crystal & space group & case & method & remark & total magnetic moment per cell [μ_B] & highest spin moment of any atom [μ_B] \\
\hline
scandium sesquisulfide (Sc2S3) & No. 148 & Zr atom occupying a Sc lattice site (site 1 of 3), 1 in 12 & SCAN & - & 1 & 0.357 \\
Sn3S4Se2 & - & As atom occupying a Se lattice site in a sheet, 25% As & GGA-PBEsol & doubtful & 0.333 & 0.065 \\